DFT results

Within rev-vdW-DF2//r²SCAN+rVV10, the etch step (*O)Si(OH)3 + H2O(g) → *OH + Si(OH)4(g) (H2O breaking the last Si-O back bond; once the site has reacted with 2 H2O) on a-SiO2 with a free-OH surface coverage of 1.4 groups/nm² (Si site with initial Si-O bond lengths of 1.61, 1.63, 1.63 and 1.63 Å, cleavage of the 1.63 Å bond, 1.45 nm² surface cell) (remark: r2SCAN+rVV10 missed its lab check on barriers; one patch of a glass that a learned potential made; one site of one small amorphous model; the reference surface relaxed to a lower form; the surface is metastable, as it has a lower form) is found to have a forward barrier from the adsorbed state of 1.51 eV, an ETS (relative to separated reactants) of 0.83 eV, a transition-state energy relative to the adsorbed products of 1.02 eV and an effective barrier (largest energy rise from an earlier to a later state along the pathway, including desorption) of 1.57 eV.